compound; space group; case; method; remark; result
Ti3NiSi4; Pmc21; +0.5% biaxial strain in the (001) plane; PET-MAD-S 1.6 (machine-learned potential); -; volume per atom 14.3 Å³/atom
CrAsSe4; -; sheet, +3% biaxial strain in its plane; PBEsol; -; work function φ 5.67 eV
BaSnCO; P3m1; -; SevenNet-0 (machine-learned potential); without LO-TO splitting; highest phonon wavenumber at q = 0 (without LO–TO splitting) 527 cm^-1
MgCd2ZnO4; P3m1; -4.5% biaxial strain in the (0001) plane; PBE+U; doubtful: the gap is so narrow that the bands may be crossed or inverted; calculated minimum direct band gap 0.017 eV